Simulation summary

Q: What does transition-state theory on r2SCAN+rVV10 give for the etch step (*CH2)SiF(CH3)2 + HF(g) + NH3(g) → *CH3 + NH3(g) + SiF2(CH3)2(g) (HF breaking the last Si-C back bond, with NH3 as the proton's relay) on (101)-oriented α-cristobalite SiO2 with 4.9 single surface silanol groups per square nanometer (periodic slab with a lateral area of 1.63 nm²) (remark: this method missed its lab check on barriers; a higher saddle may lie on the way)?
A: The log base 10 of the per-second reaction rate constant of the adsorbed species at 25 °C is -15.2, the log base 10 of the per-second reaction rate constant of the adsorbed species at 250 °C is -3.4 and the log base 10 of the per-second reaction rate constant of the adsorbed species at 600 °C is 2.9.

Q: What does transition-state theory on rev-vdW-DF2//r2SCAN+rVV10 give for the reaction O-Si(OEt)3* + H2O → O-Si(OH)(OEt)2* + EtOH (co-reactant's ligand exchange; following O-H* + Si(OEt)4 → O-Si(OEt)3* + EtOH; the grafted Si is bonded to one O of the surface) on hydroxylated α-phase Al2O3(0001) at 15.3 bridging OH per nm² (periodic cell with a 1.37 nm² cross section) (remark: r2SCAN+rVV10 missed its lab check on barriers)?
A: The base-10 log of the elementary-step rate constant, in s⁻¹, from the adsorbed initial state at 300 °C is -2.3 and the base-10 log of the elementary-step rate constant, in s⁻¹, from the adsorbed initial state at 400 °C is -0.4.

Task: estimate the transition-state theory on RPBE//r2SCAN+rVV10 result for the etch step (*N)2Si(OH)2 + H2O(g) + H2O(g) → (*N)Si(OH)3 + *NH + H2O(g) (H2O breaking the Si-N back bond, with a second H2O as the proton's relay; once the site has reacted with 1 H2O) on amorphous Si3N4 with NH2 and NH surface densities of 4.3 and 4.3 nm⁻² (Si site with initial bond lengths Si-O 1.65, 1.66 Å and Si-N 1.74, 1.74 Å, breaking the 1.74 Å bond, 1.16 nm² cell) (remark: r2SCAN+rVV10 missed its lab check on barriers; its edge-sharing tetrahedra may be unusually reactive; one patch of a glass that a learned potential made; one site of one small amorphous model; the surface is metastable, as it has a lower form).
Answer: log base 10 of the per-second reaction rate constant of the adsorbed species at 25 °C -10.0